Computed values

TASK gives an O vacancy near the interface of orthorhombic Hf0.5Zr0.5O2(100) on amorphous SiO2 (5.7 Å into the orthorhombic Hf0.5Zr0.5O2 from interface 2, at a site bonded to 2 Hf + 1 Zr) (remark: one site in one model; the same calculation in HSE06 missed its lab check) an ε(0/-2) above the valence band of orthorhombic-phase Hf0.5Zr0.5O2 of 4.59 eV.